{"compound": "Ge in place of Si at the interface of NiSi2(111) on Si(111), type B", "system": "1.95×10¹⁴ per cm²", "method": "r2SCAN", "remark": "an idealized interface; this method failed its lab check", "electron barrier height [eV]": 0.68, "Schottky barrier height for holes [eV]": 0.10}
{"compound": "α-Ga2O3(11-20)/RhSn interface", "method": "r2SCAN with HSE06 band edges", "remark": "this method failed its lab check", "n-type SBH [eV]": 0.70, "p-type SBH [eV]": 3.93}
{"compound": "InP(110)/Nb3Sn interface", "method": "r2SCAN with HSE06 band edges", "remark": "this method failed its lab check", "n-type SBH [eV]": 0.40, "p-type SBH [eV]": 0.94}
{"compound": "Ag3Sn on Si(111)", "method": "r2SCAN with HSE06 band edges", "remark": "this method failed its lab check", "n-type SBH [eV]": 0.69, "p-type SBH [eV]": 0.42}